Simulation summary

DFT (r2SCAN) gives CuAg₁₂Au₃ (P4/mmm) a mean Cu Bader volume of 13.5 Å³, a mean Ag Bader volume of 16.5 Å³ and a mean Au Bader volume of 19.8 Å³.

r²SCAN+rVV10 gives CrTa₂SeS₅ (Cm) a mean Cr Bader volume of 9.9 Å³, a mean Ta Bader volume of 12.4 Å³, a mean Se Bader volume of 25.2 Å³ and a mean S Bader volume of 23.2 Å³.

r²SCAN+U gives K3PuO4 (Cmmm) a mean K Bader volume of 19.8 Å³, a mean Pu Bader volume of 15.7 Å³ and a mean O Bader volume of 16.5 Å³.

r²SCAN+rVV10 predicts that VTe₄I (P-1) has a mean V Bader volume of 10.6 Å³, a mean Te Bader volume of 34.0 Å³ and a mean I Bader volume of 42.3 Å³.

r²SCAN+rVV10 gives C₇H₄CuNS₂ (I-4) a mean N Bader volume of 12.3 Å³, a mean H Bader volume of 6.4 Å³, a mean Cu Bader volume of 13.9 Å³, a mean C Bader volume of 10.6 Å³ and a mean S Bader volume of 26.7 Å³.

DFT (r2SCAN) predicts that CaCoZnGa2 (P4/mmm) has a mean Ca Bader volume of 14.9 Å³, a mean Co Bader volume of 15.2 Å³, a mean Zn Bader volume of 20.0 Å³ and a mean Ga Bader volume of 22.0 Å³.

r²SCAN+rVV10 gives La4CTe2S (P2/m) a mean La Bader volume of 23.3 Å³, a mean C Bader volume of 23.2 Å³, a mean Te Bader volume of 40.3 Å³ and a mean S Bader volume of 28.4 Å³.

r²SCAN+rVV10 predicts that RbTlS₅ (Cm) has a mean Rb Bader volume of 27.8 Å³, a mean Tl Bader volume of 33.2 Å³ and a mean S Bader volume of 25.7 Å³.